SiO₂-covered 4H-SiC(11̄00), Si atom (bonded to 4 O at 1.59 to 1.77 Å; 3.9 Å from the defect's centre; 3.0 Å into the amorphous SiO2 from the interface) at an O vacancy (charge +2; 4.6 Å into the amorphous SiO2 from the interface) in a stack by HSE06 ΔSCF (remark: atoms' shifts narrowly missed their lab check; one small model of the interface; atoms move off their sites; the frozen core made Si's shifts 12% too large in test molecules; not converged with the cell's size) -> EB(Si 2p, with defect) − EB(Si 2p, same atom without defect) 1.09 eV
SiO₂ on Si(001) under 1.5% in-plane biaxial tension, Si atom (bonded to 3 Si at 2.36 to 2.49 Å; 2.1 Å from the defect's centre; 8.6 Å into the Si from the interface) at a Si vacancy (charge 0; 7.6 Å into the Si from the interface) in a stack by PBEsol ΔSCF on HSE06 geometries (remark: atoms' shifts narrowly missed their lab check; one small model of the interface; the frozen core made Si's shifts 12% too large in test molecules) -> EB(Si 2p, with defect) − EB(Si 2p, same atom without defect) -0.04 eV, initial-state contribution to the Si 2p core-level shift relative to the same atom without the defect 0.43 eV, final-state contribution to the Si 2p core-level shift relative to the same atom without the defect -0.47 eV